DFT results

- La2W3Mo2N9 [#123]: r2SCAN shear modulus 147 GPa, Young's modulus 373 GPa
- rock-salt ZrS: PBE shear modulus 50 GPa, Young's modulus 133 GPa
- Ca2Rh2CuSi3 [#38]: r2SCAN shear modulus 65 GPa, Young's modulus 164 GPa
- TaMnSi [#189]: PBE shear modulus 113.6 GPa, Young's modulus 287 GPa
- NaAsTeO6 [#149]: r²SCAN+rVV10 shear modulus 45.5 GPa, Young's modulus 115 GPa
- B20 PtGa: r2SCAN shear modulus 62.3 GPa, Young's modulus 169 GPa
- Ta2Ru5SnB2 [#127]: PBE shear modulus 136 GPa, Young's modulus 348 GPa
- CaPtIn2 [Cmcm]: r2SCAN shear modulus 33 GPa, Young's modulus 87 GPa
- NpO2 [Fm-3m]: r2SCAN shear modulus 69.5 GPa, Young's modulus 188 GPa
- B2 YRh: r2SCAN shear modulus 36 GPa, Young's modulus 99 GPa
- V5C2N3 [#139], spin-restricted: r2SCAN shear modulus 200 GPa, Young's modulus 496 GPa
- brannerite-type MgV2O6 [C2/m]: r2SCAN shear modulus 39 GPa, Young's modulus 96 GPa